{"formula": "a-InGaZnO4 at a low density of 5.24 g/cm³", "case": "Zn atom (with a share of the trapped electrons; neighbours O at 1.98, 1.99 and 2.02 Å; nearest metal In at 2.66 Å; 4.3 Å from the defect) at interstitial H (charge -1; as a hydroxyl; nearest metals Ga at 2.5 Å, In at 2.6 Å, In at 2.9 Å, Ga at 2.9 Å and In at 3.0 Å)", "xc": "r2SCAN ΔSCF", "remark": "not checked against measurements; a learned potential made the glass; metals trap two of the electrons, and in HSE06 such forms are almost never as stable as charge +1; includes a lasting rearrangement of the glass; without the cell's charged background, about 0.2 eV higher per unit of positive charge", "core-level Zn 2p binding-energy shift (relative to its element's mean in the defect-free film) [eV]": 0.05}